Computed values

Nb2Ru3Ge2 (10-11) surface (space group R3m), Nb termination above Ru, Ge, Ru, Nb and Ru by DFT (r2SCAN) => E_vac − EF 3.29 eV